Ca6Pd5Sn (space group Immm) was studied in r²SCAN, where its L* (CIELAB colour) equals 85, its CIELAB red-green coordinate a* equals -2, its CIELAB b* equals 16 and its colour coordinate C* (CIELAB) equals 16.

Ca2MgAu3 (space group P-3m1) was studied in r²SCAN, where its L* (CIELAB colour) equals 88, its CIELAB red-green coordinate a* equals 1, its CIELAB b* equals 4 and its colour coordinate C* (CIELAB) equals 4.